{"compound": "Y2SnC", "space_group": "R-3m", "method": "DFT-r2SCAN", "volume per atom [A^3/atom]": 22.5}
{"compound": "La7Y2", "space_group": "P-62m", "method": "DFT-r2SCAN", "volume per atom [A^3/atom]": 37.1}
{"compound": "Pt2Au3Zn4", "space_group": "C2/m", "method": "DFT-r2SCAN", "volume per atom [A^3/atom]": 15.2}
{"compound": "Zr3Ti3Au2", "space_group": "Pmm2", "method": "DFT-r2SCAN", "volume per atom [A^3/atom]": 18.8}
{"compound": "LaAuIn2", "space_group": "I4/mmm", "method": "DFT-r2SCAN", "volume per atom [A^3/atom]": 25.6}
{"compound": "HgHfSe2", "space_group": "R3m", "method": "r2SCAN+rVV10", "volume per atom [A^3/atom]": 27.1}
{"compound": "Rb2Li3AlO4", "space_group": "Ibam", "method": "DFT-r2SCAN", "volume per atom [A^3/atom]": 13.2}
{"compound": "Ba6PdAg5", "space_group": "Cmmm", "method": "DFT-r2SCAN", "volume per atom [A^3/atom]": 32.9}
{"compound": "La2Au6Ga3", "space_group": "R-3c", "method": "DFT-r2SCAN", "volume per atom [A^3/atom]": 20.4}
{"compound": "K2CoBr5", "space_group": "I4mm", "method": "r2SCAN+U+rVV10", "volume per atom [A^3/atom]": 31.7}
{"compound": "Cs2NiF5", "space_group": "P4/mmm", "method": "r2SCAN+U", "volume per atom [A^3/atom]": 20.9}
{"compound": "Cu2VSe4", "space_group": "P-42m", "method": "r2SCAN+rVV10", "volume per atom [A^3/atom]": 23.0}
{"compound": "Y2Pd5Cu", "space_group": "Pbam", "method": "DFT-r2SCAN", "volume per atom [A^3/atom]": 16.8}
{"compound": "Y6GaBi2", "space_group": "P-62m", "method": "r2SCAN+rVV10", "volume per atom [A^3/atom]": 28.6}
{"compound": "Tl2CdU2Se6", "space_group": "C2/m", "method": "r2SCAN+rVV10", "volume per atom [A^3/atom]": 30.6}
{"compound": "Mn2Ni9Ga", "space_group": "P4/mmm", "method": "DFT-r2SCAN", "volume per atom [A^3/atom]": 11.1}
{"compound": "Ca2CeThP4", "space_group": "P2/m", "method": "r2SCAN+rVV10", "volume per atom [A^3/atom]": 25.0}
{"compound": "SrLaAu2Ge2", "space_group": "Imm2", "method": "DFT-r2SCAN", "volume per atom [A^3/atom]": 24.6}
{"compound": "Ti4C2AsSe", "space_group": "P-6m2", "method": "DFT-r2SCAN", "volume per atom [A^3/atom]": 13.3}
{"compound": "Ag4AlSn", "space_group": "P4/mmm", "method": "DFT-r2SCAN", "volume per atom [A^3/atom]": 18.2}
{"compound": "Pd9Cu2Zn", "space_group": "P4/mmm", "method": "DFT-r2SCAN", "volume per atom [A^3/atom]": 14.3}
{"compound": "Ti4Fe", "space_group": "I4/m", "method": "DFT-r2SCAN", "volume per atom [A^3/atom]": 15.5}
{"compound": "Li2PuF8", "space_group": "C2/m", "method": "DFT-r2SCAN", "volume per atom [A^3/atom]": 12.3}
{"compound": "RbK2YF6", "space_group": "P2_1/c", "method": "DFT-r2SCAN", "volume per atom [A^3/atom]": 19.5}